DFT results

At the HSE06 on r2SCAN geometries level, arsenic-doped 4H-SiC (P6_3mc) containing 3.0×10²¹ cm⁻³ of substitutional As_Si (6.25% of that sublattice) (periodic array of neutral dopants, site beside 4 C (quasi-cubic), at the undoped r2SCAN lattice, site symmetry 3m, no spin-orbit coupling) (remark: not checked against measurements; another form is close in energy, and other methods may prefer it) shows a change in VBM energy due to doping, with the host atom cores as reference of -0.086 eV, a spectral weight retained by the valence band edge of 96 %, an As contribution to the valence band maximum of 0.8 %, a doping-induced conduction band edge shift (aligned at the host cores) of -0.204 eV, a spectral weight retained by the conduction band edge of 99 % and an As character at the bottom of the conduction band of 8.7 %.

At the HSE06 on r2SCAN+rVV10 geometries level, wurtzite GaN with Lu on 16.7% of the cation sites ((0001) film at -2% biaxial strain, one quasi-random Ga40Lu8N48 cell, lowest unconstrained path found for polarization reversal in 48 formula units) shows a calculated energy band gap (at the transition state) of 3.24 eV.

According to transition-state theory on optB88-vdW//r2SCAN+rVV10 (no better than guessing on published processes), the initial uptake of MoOCl4 after the inhibitor aniline (100 Pa; a layer with a one-molecule gap in each cell wherever it stays) on bare TiN(100) vs. amorphous SiO2 (4.1 OH nm⁻²) (precursor at 10 Pa) (remark: r2SCAN+rVV10 missed its lab check on sticking probabilities; first steps on ideal surfaces, not a film's selectivity; one patch of a glass that a learned potential made; the slab has a lower form; this approach missed its lab check on selectivity; uptake on TiN(100) may be too high) has a log₁₀ of the uptake selectivity ratio, TiN(100) over SiO2, at 250 °C of 1.1, a log₁₀ of the uptake selectivity ratio, TiN(100) over SiO2, at 400 °C of 1.9 and a log₁₀ of the uptake selectivity ratio, TiN(100) over SiO2, at 550 °C of 2.4.

According to hybrid DFT (HSE06), an O atom (bonded to 2 Si at 1.62 Å with an angle of 127°; 5.0 Å into the amorphous SiO2 from the interface) in a stack of SiO2 film on the Ge(001) substrate (remark: one small model of the interface) has an IAO partial charge on O in the ground state of -0.93 e.

At the rev-vdW-DF2 level, an ordered monolayer of the thiol C12H23F3S (R-SH → RS* + H*, R = 12,12,12-trifluorododecyl, H* on a surface anion) on clean monoclinic HfO2(001) (2.53 molecules per nm², 2 per cell) (remark: includes a rearrangement of the surface) shows a gauche defect count of the molecular tails of 0 per cell, an average number of bonds formed with the substrate of 1.5 per molecule and a mean S_ads–Hf_surf bond length of 2.79 angstrom.

According to DFT (r2SCAN), a free-standing (110) slab, 0.72 nm thick, of Al3Sc (Pm-3m, cubic) (5 atomic layers, both faces Al-terminated, with 4.2 Cl atoms/nm² adsorbed in an ordered layer on the top face, 300 K, current along [001]) (remark: not checked against measurements) has a G_ball/W of 6.04 G₀/nm, an area-normalized ballistic conductance of 0.648 ×10¹⁵ S/m², a (G_bal/A)/(G_bal/A)_bulk of 1.11, a conductivity normalised by its bulk value at the same constant τ of 0.824 and a ballistic conductance relative to the clean film along the same crystal direction of 0.819.

According to r2SCAN+rVV10 + SOC, substitutional Si on the Mo site in freestanding 2H-MoS2 monolayer (remark: such values missed their lab check) has a (2-/-) CTL above the VBM of 1.80 eV, a (2-/-) CTL below the CBM of -0.07 eV and a (-1/-2) charge transition level relative to the vacuum level of -4.32 eV.

According to rev-vdW-DF2, Ta(NH)F4* isomerization to Ta(HF)NF3* on ε-TaN(10-11) (N termination) (remark: this method puts whole depositions too far uphill) has a ΔE of reaction with adsorbates at infinite separation of 1.16 eV.

According to LAK + defect scattering theory, P on the Mo site in Mo3Si (Pm-3n, cubic) (remark: not checked against measurements) has a residual resistivity per atomic percent in the dilute limit of 14.7 μΩ cm per at.%.

At the PBE0-D3(BJ)//ωB97X-D3(BJ) level, dissociative electron attachment to gas-phase FeI(CO)3 yielding Fe(CO)3⁻ + I (remark: not checked against measurements; a ground state's spin is unsure) shows a thermodynamic threshold energy at 0 K of 0.92 eV.

At the r2SCAN + Boltzmann transport with a constant mean free path level, KHg2 (Imma) (r2SCAN structure, axes a < b < c) (remark: this method missed its lab check) shows a weak-field ordinary Hall coefficient at 295 K with the magnetic field along the a axis of -2.44 ×10⁻¹⁰ m³/C, a normal Hall coefficient at 295 K (low field along b, negative for n-type conduction) of -3.60 ×10⁻¹⁰ m³/C, an ordinary part of the weak-field Hall coefficient at 295 K for H//c (RH < 0 if electron-like) of -2.09 ×10⁻¹⁰ m³/C and an ordinary ⟨RH⟩ (295 K, B → 0, orientation average) of -2.71 ×10⁻¹⁰ m³/C.

According to DFT-PBEsol, hexagonal PtPb (remark: not checked against measurements) has a (ρ₀λ)_a, constant mean free path of 8.55 ×10⁻¹⁶ Ω m², a product of bulk resistivity and electron mean free path for current along c, with constant mean free path of 15.1 ×10⁻¹⁶ Ω m² and a (ρ₀λ)_avg, average over transport directions, constant mean free path of 9.99 ×10⁻¹⁶ Ω m².

At the DFT-PBEsol level, the band of the Hf-O stretch of O bonded to two Al and Hf (mixed with the skeletal bend at Al bonded to six O; Al-O stretch of O bonded to two Al and Hf; one mode per cell) at the reacting site before the step O-HfCl3* + H2O → O-HfCl2(OH)* + HCl (earlier: HfCl4 binds at O-H and loses Cl as HCl) on hydroxylated (0001) surface of α-Al2O3 at a bridging OH coverage of 15.3 nm⁻² (1.4 nm² cell) (remark: not checked against measurements) shows an out-of-plane IR intensity per cell of 110 km/mol.

At the scalar-relativistic Hartree-Fock level, a single gas-phase pair of neutral Ge and Ba atoms (lowest electronic state found, classical scattering by the repulsive part of the potential, by centre-of-mass energy) (remark: not checked against measurements) shows a momentum-transfer cross section at 100 eV of 5.22 Å², a momentum-transfer cross section at 300 eV of 3.16 Å², a momentum-transfer cross section at 1000 eV of 1.73 Å² and a momentum-transfer cross section at 3000 eV of 0.904 Å².

At the r2SCAN+rVV10 level, a freestanding Hf0.5Zr0.5O2 membrane with (101) faces and 8 cation layers, derived from the polar oIII polymorph (Pca2_1) (polar axis c, Hf and Zr in alternate planes, with 5 H2O taken up on each face per 37 Å² cell) (remark: not checked against measurements) shows an ECoN in cation layer 1 (numbered from the positive face of the polarization) of 6.6, an ECoN in cation layer 2 (numbered from the positive face of the polarization) of 6.5, an ECoN in cation layer 3 (numbered from the positive face of the polarization) of 6.6, an ECoN in cation layer 4 (numbered from the positive face of the polarization) of 6.5, an ECoN in cation layer 5 (numbered from the positive face of the polarization) of 6.5 and an ECoN in cation layer 6 (numbered from the positive face of the polarization) of 6.5.

According to transition-state theory on ωB97M-V//PBE0-D3(BJ), the gas-phase reaction RuCp(dmpd) + NH3 → Ru(dmpd)(NH2) + CpH (dmpd: 2,4-dimethylpentadienyl) (remark: not checked against measurements; the saddle lies below the separated products; the barrier from the reactants' complex may be much higher) has a log10 of the rate per molecule in s⁻¹ at a co-reactant partial pressure of 100 Pa and 200 °C of -20.9, a log10 of the rate per molecule in s⁻¹ at a co-reactant partial pressure of 100 Pa and 300 °C of -16.9 and a log10 of the rate per molecule in s⁻¹ at a co-reactant partial pressure of 100 Pa and 400 °C of -14.1.